Compound; Symmetry; Functional; Film's extinction coefficient k at 193 nm; Film's refractive index n at 193 nm
DyBi2O4I; P4/mmm; r²SCAN with the gap of HSE06, with independent particles; 2.09; 2.45